First-principles data

[RPBE//r²SCAN+rVV10] (101) surface of α-cristobalite SiO₂ with 4.9 Q³ silanols per nm², reaction O-GaMe2* + AcOH → O-GaMe(OAc)* + CH4 (co-reactant's ligand exchange; following O-H* + GaMe3 → O-GaMe2* + CH4; the grafted Ga is bonded to one O and one OH of the surface), calculated in a cell of 1.63 square nanometers (remark: r2SCAN+rVV10 missed its lab check on barriers): barrier height ΔE‡ referenced to the adsorbed reactant state = 0.80 eV, ΔE_TS (vs. separated reactants) = 0.38 eV, reverse barrier from the adsorbed products = 1.02 eV